Simulation summary

We ran HSE06 on Bi₄CaSrBa₂Li₄ (C2/m) and found that its mean distance from Sr to its 12 nearest neighbours is 3.390 Å and its mean distance from Ca to its 12 nearest neighbours is 3.358 Å.
When CaSr₄Ba (Amm2) is calculated with PBEsol, the mean distance from Sr to its 12 nearest neighbours is 4.166 Å.
When Ag₂SrBaAsSb (Imm2) is calculated with r2SCAN, the mean distance from Sr to its 12 nearest neighbours is 3.502 Å.